wurtzite GaN in P63mc, Ca on Ga's site next to Fe on Ga's site, charge 0, spin 2, about Cs symmetry, nucleus: Ga with 4 N at 1.94 to 1.96 Å, 3.21 Å from the atom with the most spin, mean of 2 alike by r²SCAN on HSE06 geometries (remark: the isotropic part lacks core polarization; in a test radical the isotropic part was over 25% off the all-electron value) -> Fermi contact term for ⁶⁹Ga 11.0 MHz, axial hyperfine coupling constant b of ⁶⁹Ga (with A∥ = a + 2b) 1.59 MHz
beta-Ga2O3 in C2/m, Ag on Ga's site, charge 0, spin 1, on the Ga site with 6 O at a mean 2.00 Å, about Cs symmetry, nucleus: Ga with 6 O at 1.93 to 2.09 Å, 3.13 Å from the atom with the most spin, mean of 2 alike by DD-PBE0 on HSE06 geometries (remark: the isotropic part lacks core polarization) -> Fermi contact term for ⁶⁹Ga -15.3 MHz, axial hyperfine coupling constant b of ⁶⁹Ga (with A∥ = a + 2b) 0.17 MHz